## BaV2O6 in P2_1/c, monoclinic, (010) surface, 5.3-Å-thick slab
r2SCAN results
calculated band-gap energy: 3.01 eV

## VW4Si10 in Fmmm, orthorhombic, (010) surface, 7.8-Å-thick slab
HISS results
calculated band-gap energy: 0.00 eV

## MoRu2, (0001) thin film, approximately 13 Å thick, with Ni on the outermost Ru sites
HSE06 results
calculated band-gap energy: 0.00 eV

## Fe3Co2Pd in P4/mmm, tetragonal, (110) surface, 7.7-Å-thick slab
HSE06 results
calculated band-gap energy: 0.00 eV

## YScAgCu in F-43m, (110) surface, 9.7 Å film
HSE06 results
calculated band-gap energy: 0.00 eV

## Hf4TeSe3H4I4 in R3m, rhombohedral
LDA results
calculated band-gap energy: 1.51 eV

## MgAgCuIn in F-43m, cubic, (110) surface, 4.6-Å-thick slab
HSE06 results
calculated band-gap energy: 0.00 eV

## Ag2GeS2Te in Imm2, (010) surface, 11.9 Å film
vdW-DF2 results
calculated band-gap energy: 0.22 eV

## C7NH3Se in P1, triclinic
DD-RSH-CAM results
calculated band-gap energy: 2.74 eV

## PtS2 in C2/m, monoclinic
TM results
calculated band-gap energy: 0.96 eV
expt.: PtS2 (P-3m1): band gap = 0.95 eV (layer-type structure)

## SnSi8C in R3m, rhombohedral
HSE06 results
calculated band-gap energy: 0.00 eV

## HfNiGe in Pnma, orthorhombic
LDA results
calculated band-gap energy: 0.00 eV

## HfGeSi2O8 in Cmm2, orthorhombic, (100) surface, 9.2-Å-thick slab
HSE06 results
calculated band-gap energy: 2.94 eV

## Ca2AlGeAs in P2_1/m, monoclinic
HSEsol results
calculated band-gap energy: 0.38 eV

## Co3IrAl4 in Im-3m, cubic
r2SCAN-L results
calculated band-gap energy: 0.00 eV

## Li2SnF6 in P4_2/mnm, tetragonal, (001) surface, 13.8-Å-thick slab
PBEsol results
calculated band-gap energy: 5.23 eV